First-principles data

When LaIr4Se8 (space group R-3m) is calculated with r²SCAN, the cell volume per atom is 23.7 A^3/atom.
When Li3Pd4Sb (lithium palladium antimonide) (space group I4/mmm, tetragonal) is calculated with r²SCAN, the cell volume per atom is 14.4 A^3/atom.